Computed values

r2SCAN meta-GGA run on rhombohedral Ag3PdF8 [R-3m, No. 166] finished: reflectance at a wavelength of 450 nm = 14 %, reflectance at a wavelength of 550 nm = 19 %, reflectance at a wavelength of 633 nm = 17 %, reflectance at a wavelength of 650 nm = 20 %
r2SCAN meta-GGA run on tetragonal Sc3Bi [I4/mmm, No. 139] finished: E_f = -0.4 eV per atom
r²SCAN shifted to the HSE06 gap run on tetragonal Na5CuO2Te [P4/mmm, No. 123] finished: real part of the refractive index at 589 nm with the electric field perpendicular to c = 1.96, refractive index along the c axis at 589 nm = 2.00
r²SCAN+rVV10 run on Sr2BiGaS5 [Cmc21] finished: E(VB) − E(VB−1) = 0.10 eV
r2SCAN meta-GGA run on C14 Laves phase Na2Ba [P6_3/mmc, No. 194] finished: abs. cross section per particle volume (small sphere in water, 400–700 nm) = 82 μm²/μm³, abs. cross section per particle volume (small sphere in water, 700–1350 nm) = 6.5 μm²/μm³
r2SCAN meta-GGA run on tetragonal CeGdZn2As2O2 [P4mm, No. 99] finished: E_f = -2.0 eV per atom
r²SCAN + SOC run on cubic MgTiIrAl [F-43m, No. 216] finished: SOC-induced valence-band spin splitting = 0.00 meV, k-linear spin-splitting coefficient of the valence band = 0.07 eV Å, conduction-band spin splitting = 0.00 meV
r²SCAN+rVV10 run on orthorhombic CuGaP2Cl4 [Ccce, No. 68] finished: V_zz(Cu) = 8.04 ×10²¹ V/m², quadrupole asymmetry parameter for copper = 0.15, absolute value of eQV_zz/h at the copper nucleus = 42.8 MHz, highest nuclear quadrupole resonance frequency of copper = 21.5 MHz, V_zz(Ga) = -4.38 ×10²¹ V/m², quadrupole asymmetry parameter for gallium = 0.94
HSE06 hybrid DFT run on triclinic ThV2O7·2H2O [P-1, No. 2] finished: computed minimum direct band gap = 4.78 eV, computed band gap in the presence of spin-orbit coupling = 4.75 eV, computed smallest same-k valence-to-conduction gap with SOC = 4.77 eV
r2SCAN meta-GGA run on triclinic YNpO4(OH)2 [P-1, No. 2] finished: elastic tensor component C44 = 42.6 GPa, elastic tensor component C55 = 59.5 GPa, elastic tensor component C66 = 26.2 GPa, elastic tensor component C14 = -18.9 GPa, elastic tensor component C15 = -17.7 GPa, elastic tensor component C16 = 4.7 GPa
r²SCAN+rVV10 shifted to the HSE06 gap run on monoclinic Na3CePu2Se6 [C2/m, No. 12] finished: refractive index at 589 nm nearly normal to the ab plane = 2.20, index of refraction for b-polarized light (589 nm) = 2.42, refractive index for 589 nm light polarised at an angle of 4° to the a-axis = 2.43
r2SCAN meta-GGA run on monoclinic Y4CSe [C2/c, No. 15] finished: yttrium 4d density of states at the Fermi energy per eV per yttrium atom = 0.72, carbon 2p density of states at the Fermi energy per eV per carbon atom = 0.081, selenium 4p density of states at the Fermi energy per eV per selenium atom = 0.039
r2SCAN meta-GGA run on orthorhombic Nd2O2(CO3) [Cmcm, No. 63] finished: electron DOS mass m_de = 1.7 mₑ, effective density of states in the conduction band at 300 K = 5.8e+19 cm⁻³, CB1–CB2 separation = 0.00 eV, m_h = 1.9 mₑ, density of states effective mass of holes = 3.1 mₑ, effective valence band density of states (300 K) = 1.4e+20 cm⁻³
r2SCAN meta-GGA run on monoclinic Sm2MoO6 finished: volume = 14 Å³ per atom
r2SCAN meta-GGA run on Ti3TaW [C2/m] finished: average net Bader charge per Ti atom = 0.89 e, average net Bader charge per Ta atom = -0.75 e, average net Bader charge per W atom = -1.92 e
r2SCAN meta-GGA run on Hf3Ni4Sb4 [I-42m] finished: Sb 5p orbital occupancy per atom = 3.7, Sb 5p-band center vs. VBM (occupied states) = -3.20 eV